DFT results

RPBE gives off-center O_Mo in Mo in Im-3m (remark: not checked against measurements) a formation energy relative to the most stable O site of 0.23 eV.

HSE06-D3(BJ)//r²SCAN+rVV10 predicts that bis(dimethylamino)dimethylsilane adsorbed on amorphous WO3, OH coverage 4.1 nm⁻² (native WOx model) (1.46 nm² cell) (remark: not checked against measurements; one patch of a glass that a learned potential made) has a non-dissociative adsorption energy (negative if bound) of -0.99 eV.